DFT results

According to r²SCAN, AlFe₅Zr₃ [C2/m] has a volume per atom of 15 Å³/atom. According to HSE06+D3, GaInHgS₄ [I4̄] has a heat of formation of -0.6 eV/atom. At the r²SCAN+rVV10 level, SnMg₂₂Te₂₄ (110) [P4̄2m] shows a γ_surf of 0.5 J m-2. At the r²SCAN+U level, a neutral vanadium monovacancy in VSiO₃ [R3̄] (under vanadium-rich conditions) shows an energy of formation of 1.8 eV. According to r²SCAN, Li23Zr12N23 [P31m] has a ρ of 4.32 g cm⁻³, an E_hull (compound itself excluded from the hull) of 31 meV atom⁻¹ and an E_coh of 4.98 eV/atom. According to r²SCAN, Ru₃NiSb₈ [P2/m] has a calculated energy gap of 0.0 eV. At the r²SCAN+U level, Sc₂Ni₉O₁₂ [C2/m] (remark: the magnetic order is undecided) shows a largest atom-resolved magnetic moment of 1.67 μ_B, a net magnetization of 0.31 T and an energy of the lowest non-ferromagnetic order relative to the ferromagnetic state of -71 meV per magnetic atom. At the r²SCAN level, RuCoP₂ [P2₁/m] shows a net magnetization of 0.0 Bohr magnetons per atom. At the r²SCAN+rVV10 level, Nb₅Cr₃Se₂₀ (203̄) [Pm] shows a γ_surf of 0.3 J m-2. According to r²SCAN+rVV10, Ca₄N₂Cl [R3̄m] has an incompressibility of 48 GPa. According to r²SCAN, Zr₃MgC₂N₂ [R3̄m] has a heat of formation of -1.3 eV/atom. At the r²SCAN level, Fe₂NiO₄ [I4̄2d] shows an E_form of the lowest-energy stoichiometric antisite pair of 0.11 eV.